Crystal	Space group	Method	Calculated lowest direct bandgap [eV]	experiment
Ga₂PAs	P3m1	DFT (r2SCAN)	1.130	GaP0.5As0.5 (alloy, F-43m): smallest direct gap 2.04 eV (polycrystal, 1e+17 carriers per cm³, 300 K, electroreflectance)
PbSb₂O₆	R3̄m	HSE06@PBE	3.460	-